Computed values

At the PBEsol level, a free-standing 2D crystal of BrPPbZr (+2.4% equibiaxial in-plane strain) shows a density of states within about 0.2 eV of the Fermi level of 0.446 states/eV per atom, an energy relative to the unstrained cell of 7.757 meV/atom and a mean in-plane stress, positive in tension of 1.976 N/m. According to PBEsol, a free-standing 2D crystal of MoNbSe4 has a density of states within about 0.2 eV of the Fermi level of 0.669 states/eV per atom. According to vdW-DF-cx, bcc tantalum metal has a density of states within about 0.2 eV of the Fermi level of 1.308 states/eV per atom, a mean Fermi velocity of 6.152 10⁵ m/s, a shear modulus (Hill average) of 64.17 GPa, a Young's modulus (Hill average) of 174.6 GPa, an elastic constant C11 of 285.8 GPa and an elastic constant C12 of 170.2 GPa. Experiment gives Ta (Im-3m) a shear modulus of 69.2 GPa (bcc, polycrystal, 298 K), a Young's modulus of 186 GPa (body-centered cubic, 298 K), a C11 of 267 GPa (single crystal, 300 K) and a C12 of 156 GPa (bcc). At the LDA level, CuSn [P4/nmm] shows a density of states within about 0.2 eV of the Fermi level of 0.403 states/eV per atom and a mean Fermi velocity of 9.360 10⁵ m/s. At the r2SCAN+rVV10 level, RhCo2Ni [Pmm2] (+2.4% uniaxial strain along [010]) shows a density of states within about 0.2 eV of the Fermi level of 0.805 states/eV per atom, a spin polarisation near the Fermi level of -58.53 % and a largest spin moment on one atom of 2.045 μB. At the optB88-vdW level, Al2CaPb2 [P-3m1] shows a density of states within about 0.2 eV of the Fermi level of 0.182 states/eV per atom. According to PBEsol, I2SrTi [P-3m1] has a density of states within about 0.2 eV of the Fermi level of 0.843 states/eV per atom and a mean Fermi velocity of 2.201 10⁵ m/s. At the BLYP level, silicon carbide [R3m] (under an applied pressure of 6 GPa) shows a density of states within about 0.2 eV of the Fermi level of 0.141 states/eV per atom. According to LDA, stannite-type CFTSe (remark: not the ground state) has a density of states within about 0.2 eV of the Fermi level of 0.470 states/eV per atom, a spin polarisation near the Fermi level of -47.17 % and a largest spin moment on one atom of 3.135 μB. According to r2SCAN, Au3K2 [Immm] (biaxial ε∥ = +2.4%, (001) plane) has a density of states within about 0.2 eV of the Fermi level of 0.197 states/eV per atom, an energy relative to the unstrained cell of 11.30 meV/atom and a mean in-plane stress, positive in tension of 2.584 GPa. At the WC level, samarium monosulphide [Fm-3m] shows a density of states within about 0.2 eV of the Fermi level of 3.884 states/eV per atom, a mean Fermi velocity of 0.539 10⁵ m/s, a spin polarisation near the Fermi level of 95.57 % and a largest spin moment on one atom of 5.628 μB. According to LDA, β-tin silicon [I41/amd] has a density of states within about 0.2 eV of the Fermi level of 0.352 states/eV per atom, a mean Fermi velocity of 12.75 10⁵ m/s and an energy relative to the R-3 structure of 117.0 meV/atom. According to PBEsol, orthorhombic copper germanium selenide (biaxial ε∥ = -0.5%, (001) plane) has a density of states within about 0.2 eV of the Fermi level of 0.148 states/eV per atom and an energy relative to the unstrained cell of 0.365 meV/atom. At the PBEsol level, Au3In3Ti2 [Amm2] shows a density of states within about 0.2 eV of the Fermi level of 0.656 states/eV per atom. At the PBEsol level, BiSeTh [P4/nmm] shows a density of states within about 0.2 eV of the Fermi level of 0.504 states/eV per atom. At the LDA level, CoSe4V [Cmmm] (under an applied pressure of 5 GPa) shows a density of states within about 0.2 eV of the Fermi level of 0.729 states/eV per atom.